Computed values

| Crystal | Space group | System | Method | net spin moment [μB per atom] |
|---|---|---|---|---|
| Co | Fm-3m | (111) surface, 6.0 Å film | DFT-LDA | 1.65 |
| Mn2P2As3Cl3 | P31m | two-dimensional structure, 1-layer slab | rev-vdW-DF2 | 0.80 |